[r2SCAN+rVV10] a single Sb adatom on bare NiAl(110) (remark: not checked against measurements): adsorption energy relative to the free atom (negative = bound) = -3.722 eV
[harmonic transition-state theory on optB88-vdW//rev-vdW-DF2] reaction Al(Cp)* → Al* + (Cp)* on Al/Cu-terminated θ-CuAl2(101) (remark: the same calculation in rev-vdW-DF2 missed its lab check on barriers): log10 k_fwd (s⁻¹) at 200 °C = 7.1, log10 k_fwd (s⁻¹) at 300 °C = 8.0, log10 k_fwd (s⁻¹) at 400 °C = 8.6, log10 of the site-normalized backward rate constant in s⁻¹ at unit coverages, 300 °C = 9.6, base-10 logarithm of the reactive sticking coefficient at 300 °C = 0.0
[r2SCAN ΔSCF on r2SCAN+rVV10 geometries] α-cristobalite SiO2(101) with 4.9 Q³ silanols/nm², C atom (in C13H17Hf; bonded to H, 2 C and Hf; one of 8 alike) of the adsorbed product of the step O-H* + Hf(MeCp)2Me(OMe) → O-Hf(MeCp)2Me* + MeOH, coverage 0.61 per nm² (remark: not checked against measurements; the product may have lower forms): core-level C 1s binding-energy shift (relative to C bonded to H, 2 C and Hf in gaseous Hf(MeCp)2Me(OMe), a mean over 4 such atoms) = 0.25 eV, initial-state part of the C 1s shift (relative to C bonded to H, 2 C and Hf in gaseous Hf(MeCp)2Me(OMe), a mean over 4 such atoms) = 0.78 eV, final-state (screening) part of the C 1s shift (relative to C bonded to H, 2 C and Hf in gaseous Hf(MeCp)2Me(OMe), a mean over 4 such atoms) = -0.53 eV
[r2SCAN+rVV10] clean GaP(110), reaction In(CH3)3(g) → In(CH3)2* + CH3* (dissociative adsorption; In(CH3)2 goes to the P atom and CH3 to the Ga atom) at two bonded surface atoms (bare Ga and bare P), 1.25 nm² cell (remark: this method missed its lab check on barriers; a lower path may exist; no saddle was found): E_TS − E_IS (activation barrier from the start of the path) = 0.00 eV
[transition-state theory on PBEsol with r2SCAN+rVV10's prefactor] a single Sn adatom at a B step (with a triangular microfacet) of Au(111) (remark: the same calculation in r2SCAN+rVV10 missed its lab check on barriers; only a scale, as the barrier is under 3 kT): hop frequency per pathway on the terrace at 250 °C = 1.7e+11 s⁻¹, hop frequency per pathway on the terrace at 400 °C = 2.8e+11 s⁻¹
[harmonic transition-state theory on rev-vdW-DF2] the reaction HF* → F* + H* on Si-terminated ZrSi2(021) (axes c < a < b) (remark: this method missed its lab check on barriers): log10 k_fwd (s⁻¹) at 200 °C = 13.0, log10 k_fwd (s⁻¹) at 300 °C = 13.1, log10 k_fwd (s⁻¹) at 400 °C = 13.1, log10 of the site-normalized backward rate constant in s⁻¹ at unit coverages, 300 °C = -0.6, base-10 logarithm of the reactive sticking coefficient at 300 °C = 0.0
[r2SCAN on HSE06 geometries] monoclinic Ga2O3, N_O–Zn_Ga pair, charge +3, spin 1/2, on the Ga site with 4 O at a mean 1.84 Å and the O site with 3 Ga at a mean 1.91 Å, about Cs symmetry, nucleus: O with 3 Ga at 1.81 to 1.95 Å, 3.04 Å from the atom with the most spin: nuclear quadrupole coupling constant of ¹⁷O = 6.51 MHz, spin-up minus spin-down electron count in the atom's Voronoi cell = 0.008 electrons
[r2SCAN meta-GGA] polar orthorhombic (Pca21) Hf0.5Zr0.5O2 with Al on 3.12% of the cation sites, Sc on 3.12% of the cation sites and compensating vacancies on 1.56% of the O sites, stress-free, one quasi-random Hf15Zr15AlScO63 cell, uniform polarization reversal with the polar and spacer layers swapping roles (remark: not checked against measurements; another path to the same state is lower): barrier height for polarization switching = 63.6 meV per formula unit
[HSE06 hybrid DFT] vacant As site near the boundary between HfO2 and GaAs(110), 3.1 Å into the GaAs from interface 1, the upper (110) face of GaAs against HfO2, at a site bonded to 4 Ga (remark: one site in one model; the defect moves or rebonds away from this site; not converged with the cell's size; this method missed its lab check; includes rebonding): ΔQ = (Σ m_i ΔR_i²)^½ between charge states -1 and -3 = 23.5 amu^½ Å
[HSE06 on r2SCAN geometries] single Sc atom inserted into an organosilicate glass network (SiCOH) with a 2:3 ratio of methyl groups to Si atoms, charge +1, Fermi level at mid-gap, mean over cells' lowest sites (remark: not checked against measurements; the glass is a bond-switching model): solution energy with a gas-phase Sc atom as reference = -4.05 eV
[DFT (PBEsol)] clean (111) surface of rhodium, band of the rock of CH3 bonded to Al and Rh (the higher in wavenumber of 2 such; one mode per cell) at the reacting site before the step Cl* + AlMe2* → AlMe2Cl (earlier: AlMe2Cl monomer dissociates at its bond to Cl), 1.0 nm² cell (remark: such values missed their lab check in r2SCAN+rVV10): harmonic vibrational wavenumber ν̃ = 695 1/cm
[r2SCAN with semicore states] amorphous 2:1:3 indium-gallium-zinc oxide, O atom (bonded to 1 In, 1 Ga and 1 Zn at 1.86 to 2.15 Å), defect-free, quenched sample 6 (remark: such values missed their lab check; a learned potential made the glass): electric quadrupole coupling constant C_Q of the O-17 nucleus = 5.09 MHz
[LAK on r2SCAN geometries] amorphous Ga-Zn-O with Ga:Zn = 2:1, O atom (bonded to 3 Ga and 1 Zn; 2.77 Å from the defect) at an O vacancy (charge +2; the missing O was bonded to 3 Ga and 1 Zn; nearest metals Ga at 2.4 Å, Ga at 2.4 Å, Ga at 2.5 Å, Zn at 2.7 Å and Zn at 3.0 Å) (remark: such values missed their lab check; a learned potential made the glass; includes a lasting rearrangement of the glass): electric quadrupole coupling constant C_Q of the O-17 nucleus = 3.56 MHz
[ωB97X-D3(BJ)] gaseous Ti(NMe2)3(SMe)⁺, doublet, cation of: tris(dimethylamido)(methanethiolato)titanium: net Hirshfeld charge on the Ti atom = 0.47 e, Hirshfeld charge of the most electron-rich dimethylamido ligand = 0.07 e, highest Hirshfeld charge on an NMe2 ligand = 0.39 e, Hirshfeld charge on the methanethiolate ligand = -0.02 e, Hirshfeld spin on Ti = -0.06, lowest integrated Hirshfeld spin density on a dimethylamido (NMe2) ligand = 0.01
[DD-r2SCAN] monoclinic ZrO2, Bi_Zr defect, net spin 1 μB at charge 0 and 0 μB at charge -1 (remark: one charge is never the lowest (negative U); the host also self-traps holes; such values missed their lab check): vertical emission energy for radiative capture of a hole by the defect in charge state -1 = 1.34 eV, E_opt (vertical), hole photoionization to the valence band from charge 0 = 3.21 eV
[r2SCAN+rVV10 on r2SCAN geometries] initially bare amorphous HfO2 surface with O replaced by 2 F (7.5 per nm²), recoil ejection of HfF5 from the surface, kick along the outward normal to the group HfF5 as a whole with ligands that it shared with its neighbours, which has 2 Hf-F and 4 F-Hf bonds to the surface and whose Hf lies 1.82 Å below the highest atom, 1.19 nm² cell at 0 K (remark: not checked against measurements; a learned potential made the glass): unrelaxed removal energy of neutral HfF5 (all atoms fixed) = 15.03 eV
[vdW-DF2] OH adsorbed on Pt(111), with a quarter layer of O in fcc hollows (2×2), coverage 0.94 per nm², intact (remark: not checked against measurements): adsorption energy, negative when adsorption is favourable = -1.98 eV
[r2SCAN-D4//ωB97X-D3(BJ)] the gas-phase ion-pair formation e⁻ + Ni(OH)(iPr-amd) → Ni(OH)⁻ + iPr-amd⁺ (rearranged) + e⁻, iPr-amd: N,N'-diisopropylacetamidinato (remark: not checked against measurements; a ground state's spin is unsure): thermodynamic threshold energy at 0 K = 8.40 eV
[r2SCAN meta-GGA] heavily doped InAs (F-43m) with 3.12% substitution of In by Ga ([Ga] = 5.6×10²⁰ cm⁻³), periodic array of neutral dopants, at the undoped r2SCAN+rVV10 lattice, no spin-orbit coupling (remark: not checked against measurements): impurity scattering potential for electrons (rms matrix element times cell volume) at q = 0.90 Å⁻¹ and 1.27 eV from the conduction band edge = 67 eV Å³
[LAK on r2SCAN geometries] amorphous Ga-Zn oxide (Ga:Zn = 1:5), Zn atom (bonded to 4 O at 1.88 to 2.04 Å), defect-free, quenched sample 4 (remark: such values missed their lab check; a learned potential made the glass): ⁶⁷Zn C_Q = 24.7 MHz
[HSE06 hybrid DFT] rutile TiO2 in P4_2/mnm, No. 136, Al_Ti–F_O pair, charge -1, spin 1/2, about C1 symmetry, nucleus: Ti with 6 O at 1.98 to 2.04 Å, with the most spin (remark: hardly checked against measurements for such a metal; the orbital term is left out, and may be large): ⁴⁷Ti anisotropic hyperfine coupling b (A∥ = a + 2b) = 13.6 MHz
[r2SCAN meta-GGA] 4H-SiC (P63mc) with a substitutional V concentration of 1.3×10²¹/cm³ (2.78% of Si lattice sites), periodic array of neutral dopants, site beside 4 C (quasi-cubic), at the undoped r2SCAN lattice, second-lowest competing form, moved to the site beside 4 C (hexagonal), site symmetry 3m (remark: not checked against measurements): energy relative to the preferred form with site symmetry m = 0.13 eV, mean radius R_1 of the first coordination shell of V = 1.961 Å, shortest bond length around V = 1.960 Å, largest distance from V to a nearest neighbor = 1.964 Å, off-centre displacement of vanadium = 0.01 Å, net magnetisation per impurity atom = 1 μB
[r2SCAN meta-GGA] β-Si3N4, Hf_Si–Si_N pair, in its lowest form at each charge (remark: the pair may not be bound; not checked against measurements): V_rel (q = -1, E_F = VBM) = 14.5 Å³, charge-state -1 relaxation volume, Fermi level pinned to the conduction band edge = 12.2 Å³, change in formation energy per unit tensile biaxial strain in the (001) plane for charge state -1 with the Fermi level at the valence band maximum = -361 meV/%, rate of change of the formation energy with uniaxial-stress tensile strain along [100], q = -1, Fermi energy at the valence band edge, lowest value over orientations = -190 meV/%, formation energy change per unit tensile strain under [100] uniaxial stress, highest value over orientations, q = -1, E_F at the valence band maximum = 27 meV/%
[r2SCAN+rVV10] BSG dielectric containing four boron atoms per 15 silicon atoms (represented by Si30B8O72), one CO2 molecule, at one cell's lowest site, centred 2.67 Å from the nearest atom of the undisturbed glass, closest contact O to B 2.75 Å, at rest (remark: the glass is a bond-switching model; a lower site may be missing): harmonic wavenumber ν̃ of the 7th highest guest mode in a rigid glass matrix = 110 1/cm, harmonic wavenumber ν̃ of the 8th highest guest mode in a rigid glass matrix = 80 1/cm, harmonic wavenumber ν̃ of the 9th highest guest mode in a rigid glass matrix = 50 1/cm